Simulation summary

Q: What does HISS give for the (110) face of Nb2WCrC2 (niobium tungsten chromium carbide) (space group #99) (4.4-Å-thick slab)?
A: The calculated Eg is 0.00 eV.

Q: What does DFT (LDA) give for a slab cut parallel to the (11-20) plane of Au2InSn intermetallic (about 8 Å thick, orientation given in the ordered crystal's axes, with silver in place of the outermost indium)?
A: The near-Fermi-level density of states (DOS, window half-width ≈ 0.2 eV) is 0.350 states/eV per atom.

Task: estimate the r2SCAN+D3(BJ) result for a 2D sheet of Y2GeCl2 (space group #166) (1-layer-thick film).
Answer: energy of cleavage 0.22 J m-2

Q: What does hybrid DFT (HSE06) give for Rh-site Cu in L12 Rh3Ti (1 out of 24)?
A: The substitution energy is 0.66 eV.

Q: What does DFT (PBEsol) give for a neutral In vacancy defect in Li2InAlSe4 (lithium indium aluminum selenide) (space group #121) (supercell size: 40 atoms, reference: pure elements)?
A: The formation energy E_f is 4.26 eV.

Task: estimate the DFT (LDA) result for Ba4Cu3O6Se (space group Im-3m).
Answer: near-Fermi-level density of states (DOS, window half-width ≈ 0.4 eV) 0.174 states/eV per atom

Experimentally, MgGa2O4 (Fd-3m) has a bulk modulus of 192 GPa (spinel, derived from measured elastic constants).
Task: estimate the SevenNet-l3i5 (machine-learned potential) result for normal spinel magnesium gallate.
Answer: bulk elastic modulus 161 GPa

Q: What does DFT (r2SCAN) give for the (100) surface of Sr4Au2N (space group I4/mmm) (5.1 Å film)?
A: The electron work function is 2.55 eV.

Q: What does HISS give for Al-site Si in CoPtNi2Al4 intermetallic (space group #139) (1 out of 16)?
A: The near-Fermi-level density of states (DOS, window half-width ≈ 0.4 eV) is 0.148 states/eV per atom, the spin polarization near the Fermi level is 21.39 %, the total spin magnetic moment of the cell is 8.67 μB and the maximum spin magnetic moment on a single atom is 1.671 μB.

Q: What does DFT (PBEsol) give for the (110) face of Nb2Mo3 intermetallic (space group #123) (6.7-Å-thick slab)?
A: The near-Fermi-level density of states (DOS, window half-width ≈ 0.2 eV) is 1.188 states/eV per atom.

Q: What does DFT (PBEsol) give for the (10-11) face of Rh2Co3 intermetallic (space group #166) (4.5-Å-thick slab)?
A: The electron work function is 4.79 eV.

Task: estimate the r2SCAN+D3(BJ) result for Zn-site Bi (site 3 of 4) in BeZn4Te5 (beryllium zinc telluride) (space group #160) (1 out of 16).
Answer: substitution energy 3.08 eV

Task: estimate the SevenNet-0 (machine-learned potential) result for the (110) face of Sn2InPd2RhY3 (space group #38) (7.1-Å-thick slab).
Answer: specific surface energy 1.11 J m-2

In the lab, TiB2 (P6/mmm) shows a work function of 4.1 eV (298 K).
Task: estimate the DFT (PBEsol) result for the (10-11) face of hexagonal titanium diboride (8.1-Å-thick slab).
Answer: electron work function 4.64 eV

Task: estimate the DFT (r2SCAN) result for Zn2MgSSe2 (space group #119).
Answer: enthalpy of formation -1.08 eV per atom

Q: What does DFT (LDA) give for Ti4SnTe8 (space group I-4m2)?
A: The near-Fermi-level density of states (DOS, window half-width ≈ 0.4 eV) is 0.775 states/eV per atom, the spin polarization near the Fermi level is 32.68 % and the maximum spin magnetic moment on a single atom is 0.747 μB.

Q: What does HISS give for Pb3SeTe2 (space group C2/c)?
A: The calculated Eg is 1.12 eV.

Q: What does DFT (PBEsol) give for the (11-20) face of TiPo (space group #194) (7.4-Å-thick slab)?
A: The near-Fermi-level density of states (DOS, window half-width ≈ 0.4 eV) is 1.088 states/eV per atom.

Q: What does DFT (r2SCAN) give for Si-site As (next to 8 Mo and 2 P) in Mo10Si5P (space group #97) (1 out of 15)?
A: The length of lattice vector a is 9.622 Å, the lattice constant c is 4.902 Å, the average distance from the dopant site to its 10 nearest neighbors is 2.589 Å and the volumetric strain based on volume per atom is 0.437 %.

Task: estimate the HISS result for the (11-20) face of Sc4GaAlN2 (scandium gallium aluminum nitride) (space group #187) (8.0-Å-thick slab).
Answer: near-Fermi-level density of states (DOS, window half-width ≈ 0.2 eV) 0.457 states/eV per atom

Task: estimate the hybrid DFT (HSE06) result for HfPdAu2 intermetallic (space group #59).
Answer: near-Fermi-level density of states (DOS, window half-width ≈ 0.4 eV) 0.317 states/eV per atom

Task: estimate the HSEsol+SOC result for the (110) surface of SrRhZn (space group Pnma) (7.7 Å film).
Answer: near-Fermi-level density of states (DOS, window half-width ≈ 0.2 eV) 0.407 states/eV per atom

Task: estimate the N12 result for O-site N (site 2 of 7) in CoBaP2O7 (space group #2) (7.14% N substitution) (remark: doubtful: the moment doesn't fit the electron count, so bands are partly filled on this k-mesh).
Answer: total spin magnetic moment of the cell 5.5 μB and maximum spin magnetic moment on a single atom 2.588 μB

Q: What does DFT (PBEsol) give for the (11-20) face of Rb2YScS4 (rubidium yttrium scandium sulfide) (space group #164) (3.9-Å-thick slab)?
A: The calculated minimum direct band gap is 2.804 eV.